With HSE06 hybrid DFT, we obtain for elpasolite FeKRb<sub>2</sub>F<sub>6</sub> an electronic permittivity of 2.08, a refractive index of 1.44, a birefringence of 0.000, a reflectance below the gap of 0.033 and an electronic polarisability of 11.0 Å³ per formula unit.

With HSE06 hybrid DFT, we obtain for IrLaO<sub>3</sub> (space group Pnma) an electronic permittivity of 6.29, a refractive index of 2.51, a birefringence of 0.067, a reflectance below the gap of 0.185 and an electronic polarisability of 9.69 Å³ per formula unit.

With HSE06 hybrid DFT, we obtain for Heusler Ru2TiSn (space group Fm-3m) an electronic permittivity of 24.0, a refractive index of 4.90, a birefringence of 0.000, a reflectance below the gap of 0.437 and an electronic polarisability of 12.9 Å³ per formula unit.

Calculations on MgCu<sub>2</sub>SiTe<sub>3</sub>S (space group Cm) with HSE06 hybrid DFT yield an electronic permittivity of 7.55, a refractive index of 2.75, a birefringence of 0.162, a reflectance below the gap of 0.218 and an electronic polarisability of 32.6 Å³ per formula unit.

Calculations on ZrCaGe<sub>2</sub>O<sub>7</sub> (space group C2) with HSE06 hybrid DFT yield an electronic permittivity of 3.25, a refractive index of 1.80, a birefringence of 0.030, a reflectance below the gap of 0.082 and an electronic polarisability of 15.1 Å³ per formula unit.

With HSE06 hybrid DFT, we obtain for α-YSF an electronic permittivity of 5.10, a refractive index of 2.26, a birefringence of 0.280, a reflectance below the gap of 0.149 and an electronic polarisability of 6.71 Å³ per formula unit.

Calculations on SrP (space group P-62m) with r2SCAN and r2SCAN+rVV10 yield an electronic permittivity of 6.67, an ionic permittivity of 4.49, a refractive index of 2.58, a birefringence of 0.486, a reflectance below the gap of 0.195 and an electronic polarisability of 8.79 Å³ per formula unit.

With r2SCAN and r2SCAN+rVV10, we obtain for PdSiTe<sub>3</sub> (space group C2/m) an electronic permittivity of 11.3, an ionic permittivity of 0.67, a refractive index of 3.36, a birefringence of 0.838, a reflectance below the gap of 0.293 and an electronic polarisability of 27.5 Å³ per formula unit.

Calculations on Sr3Cu2Sc2O5Se2 (space group I4/mmm) with r2SCAN meta-GGA yield an electronic permittivity of 5.39, a refractive index of 2.32, a birefringence of 0.126, a reflectance below the gap of 0.158, an electronic polarisability of 31.8 Å³ per formula unit and a highest polar longitudinal frequency of 812 cm-1.

Calculations on chalcopyrite-type SnZnP<sub>2</sub> with r2SCAN meta-GGA yield an electronic permittivity of 10.6, an ionic permittivity of 2.25, a refractive index of 3.25, a birefringence of 0.004, a reflectance below the gap of 0.280 and an electronic polarisability of 16.4 Å³ per formula unit. Experiment gives it an electronic permittivity of 8.08 (chalcopyrite, 300 K).

With HSE06 hybrid DFT, we obtain for MoLaO<sub>5</sub> (space group P2<sub>1</sub>/c) an electronic permittivity of 3.35, a refractive index of 1.83, a birefringence of 0.054, a reflectance below the gap of 0.086 and an electronic polarisability of 12.0 Å³ per formula unit.

With r2SCAN+U and HSE06, we obtain for BaVP<sub>2</sub>O<sub>8</sub> (space group C2/m) an electronic permittivity of 3.28, an ionic permittivity of 8.60, a refractive index of 1.81, a birefringence of 0.124, a reflectance below the gap of 0.083 and an electronic polarisability of 16.8 Å³ per formula unit.

With HSE06 hybrid DFT, we obtain for Zn2Fe3VO8 (space group C2/m) an electronic permittivity of 4.82, a refractive index of 2.20, a birefringence of 0.051, a reflectance below the gap of 0.140 and an electronic polarisability of 20.1 Å³ per formula unit.

With HSE06 hybrid DFT, we obtain for BiNb<sub>3</sub>P<sub>6</sub>O<sub>24</sub> (space group R3) an electronic permittivity of 3.20, a refractive index of 1.79, a birefringence of 0.032, a reflectance below the gap of 0.080 and an electronic polarisability of 50.2 Å³ per formula unit.

Calculations on Gd<sub>2</sub>CaO<sub>4</sub> (space group Pnma) with r2SCAN and HSE06 yield an electronic permittivity of 3.94, an ionic permittivity of 21.7, a refractive index of 1.99, a birefringence of 0.045, a reflectance below the gap of 0.109 and an electronic polarisability of 11.7 Å³ per formula unit.

With r2SCAN and HSE06, we obtain for CuY<sub>2</sub>BaO<sub>5</sub> (space group Pnma) an electronic permittivity of 4.18, an ionic permittivity of 13.4, a refractive index of 2.04, a birefringence of 0.053, a reflectance below the gap of 0.118 and an electronic polarisability of 15.1 Å³ per formula unit.

With r2SCAN meta-GGA, we obtain for SrVO3Cl (space group Pnma) an electronic permittivity of 3.88, an ionic permittivity of 9.83, a refractive index of 1.97, a birefringence of 0.313, a reflectance below the gap of 0.107 and an electronic polarisability of 10.8 Å³ per formula unit.

Calculations on SnBaGeO<sub>5</sub> (space group C2/c) with r2SCAN meta-GGA yield an electronic permittivity of 3.60, an ionic permittivity of 8.08, a refractive index of 1.90, a birefringence of 0.059, a reflectance below the gap of 0.096 and an electronic polarisability of 12.8 Å³ per formula unit.

Calculations on VMn<sub>2</sub>O<sub>6</sub> (space group P4<sub>2</sub>/mnm) with HSE06 hybrid DFT yield an electronic permittivity of 8.78, a refractive index of 2.96, a birefringence of 0.124, a reflectance below the gap of 0.245 and an electronic polarisability of 14.7 Å³ per formula unit.

With HSE06 hybrid DFT, we obtain for W<sub>3</sub>Se<sub>2</sub>S<sub>4</sub> (space group P3m1) an electronic permittivity of 10.2, a refractive index of 3.20, a birefringence of 1.389, a reflectance below the gap of 0.274 and an electronic polarisability of 31.6 Å³ per formula unit.

With HSE06 hybrid DFT, we obtain for H14SiC4N2F6 (space group P-1) an electronic permittivity of 2.11, a refractive index of 1.45, a birefringence of 0.024, a reflectance below the gap of 0.034 and an electronic polarisability of 13.7 Å³ per formula unit.

With r2SCAN meta-GGA, we obtain for Sr4Zr4O11 (space group P1) an electronic permittivity of 5.75, an ionic permittivity of 41.5, a refractive index of 2.40, a birefringence of 0.172, a reflectance below the gap of 0.169 and an electronic polarisability of 40.7 Å³ per formula unit.

With HSE06 hybrid DFT, we obtain for Sr6TeSe5 (space group C2/m) an electronic permittivity of 4.80, a refractive index of 2.19, a birefringence of 0.001, a reflectance below the gap of 0.139 and an electronic polarisability of 50.4 Å³ per formula unit.

With HSE06 hybrid DFT, we obtain for Pd<sub>3</sub>Sr<sub>2</sub>O<sub>8</sub> (space group R-3m) an electronic permittivity of 5.63, a refractive index of 2.37, a birefringence of 0.678, a reflectance below the gap of 0.166 and an electronic polarisability of 26.3 Å³ per formula unit.